Computed values

an O vacancy in amorphous InGaZnO4 (cooled at 3 K/ps), 168-atom sample no. 7 by HSE06 (relaxed in HSE06) + transition-state theory with r²SCAN prefactors (remark: a learned potential made the glass; not checked against measurements) → activation energy of the defect's diffusivity (charge +2, 100 to 400 °C) 1.33 eV, log10 of the diffusivity's Arrhenius prefactor in cm²/s (charge +2, 100 to 400 °C) -2.5